crystal & space group & case & functional & result & expt. \\
\hline
iron disilicide & Cmce, No. 64 & Be dopant on a Si site ($\mathrm{Be_{Si}}$) (site 2 of 2), 1 in every 16 substituted & r²SCAN & calculated largest energy gap near the Fermi level 0.221 eV; calculated HOMO-LUMO gap 0.000 eV & undoped FeSi2 (β, orthorhombic, Cmce): band gap = 0.87 eV (298 K, direct) \\
niobium ditelluride & P$\bar{6}$m2, No. 187 & 2D sheet, layer count 3 & v2-sregTM & E$_{vac}$ − E$_{F}$ 5.3 eV & - \\
HfZr2MoN4 & P3m1 & C substituting for N (next to 3 Hf and 3 Mo), 1 in 16 & GGA-PBEsol & electronic DOS in a window of about ±0.4 eV centered on the Fermi energy 0.489 states/eV per atom & - \\
MgCu$_{5}$ & C2/m, No. 12 & - & r2SCAN+rVV10 & ΔE$_{f}$ 0.0 eV per atom & - \\